{"formula": "rhombohedral VMn2CoO6", "sg": "R3", "xc": "PBEsol", "remark": "doubtful", "lowest optical phonon frequency at Γ (imaginary shown as negative) [1/cm]": 167.2}
{"formula": "tetragonal LaOF", "sg": "P4/nmm", "xc": "PET-OMat-S (machine-learned potential)", "lowest optical phonon frequency at Γ (imaginary shown as negative) [1/cm]": 117.4}
{"formula": "orthorhombic Pd5Co", "sg": "Amm2", "xc": "PET-OMat-S (machine-learned potential)", "lowest optical phonon frequency at Γ (imaginary shown as negative) [1/cm]": 66.33}
{"formula": "cubic MoWNb2", "sg": "Fm-3m", "xc": "r2SCAN", "lowest optical phonon frequency at Γ (imaginary shown as negative) [1/cm]": 173.8}